Computed values

With HSE06 hybrid DFT, we obtain for the complex formed by a substitutional Y impurity at the Hf site and H at an interstitial site (Y(Hf)–H(i)) in HZO (HfZrO4) (Pc) (polar orthorhombic phase, Hf and Zr in alternate (001) planes, charge -1, spin 1/2, about C1 symmetry, nucleus: Zr with 7 O at 2.10 to 2.30 Å and 1 H at 2.57 Å, with the most spin) (remark: hardly checked against measurements for such a metal; this charge is never the stable one; much of the isotropic part may be the PAW potential's error; the isotropic part is numerically unsure by about 3 MHz; the orbital term is left out, and may be large; the isotropic part lacks core polarization) a smallest-magnitude principal value of the ⁹¹Zr hyperfine tensor of -2.80 MHz, a ⁹¹Zr principal hyperfine coupling constant of intermediate magnitude of 48.2 MHz and a ⁹¹Zr principal hyperfine coupling constant of largest magnitude of 49.1 MHz.